First-principles data

compound  symmetry  case  functional  remark  result
ZrIrCo4  F-43m  +1% uniaxial strain along [001]  OFR2  -  electronic density of states near the Fermi level (within about 0.2 eV) 1.142 states/eV per atom; spin polarization near EF -60.81 %; largest local magnetic moment (spin contribution) 1.535 μB
Mo2CrNiN  P4/mmm, #123  -  HSE  doubtful: it includes the strain energy of another functional's geometry  E_form 0.18 eV atom⁻¹
MnAuCu  I4mm, #107  -  PBEsol+DMFT  -  highest long-lived on-site d-electron moment in the paramagnetic (PM) phase 3.696 μB; largest unscreened (instantaneous) d-shell local moment 3.808 μB
CuCoNiSn2  P3m1, #156  -  MACE-MPA-0 (machine-learned potential)  -  E_form 0.02 eV atom⁻¹
LaCrCl2F4  I4/mmm, #139  -1% biaxial strain in the (001) plane  GGA-PBEsol  -  relative change in the (001) interplanar spacing 0.181 %
MgZnHg2Te4  I-42m  -  optB88-vdW  -  bulk modulus B0 43 GPa
Ag2FeGeSe4  Pmn21, #31  -  PET-OMat-S (machine-learned potential)  not the ground state  volume 25.4 Å^3/atom
D019 WIr3  P63/mmc  +1.6% biaxial strain in the (11-20) plane  LDA  -  electronic density of states near the Fermi level (within about 0.2 eV) 0.564 states/eV per atom
Au8Al  C2/m, #12  -  EAM (force field)  -  volume 17.0 Å^3/atom
Hg2Cd2S3Te  P4mm  -  GGA-PBEsol  -  volume 23.2 Å^3/atom
Ti5Co4Pt  P4/mmm  -  GGA-PBEsol  -  volume 13.2 Å^3/atom
BaCr2O5  Pmmn, #59  -  r2SCAN+rVV10  -  calculated energy gap 0.97 eV
TiMoNiAl5  Pmm2, #25  -  PET-OMat-S (machine-learned potential)  without LO-TO splitting  top zone-centre optical mode 388 cm^-1
TaIr5  C2/m, #12  -  PET-OMat-S (machine-learned potential)  -  volume 15.0 Å^3/atom
Zn2SnSiO6  R3, #146  -  GGA-PBEsol  without LO-TO splitting  top zone-centre optical mode 743 cm^-1
HfFe2B2  I4/mmm, #139  +0.75% biaxial strain in the (001) plane  GGA-PBEsol  -  unit-cell parameter a 3.395 Å; c lattice constant 8.835 Å; calculated density 10.17 g/cm3; mean distance to the closest neighbouring atom 2.108 Å; shortest bond length from Hf to its first coordination sphere 2.574 Å; distance from Hf to its farthest first-shell neighbor 2.786 Å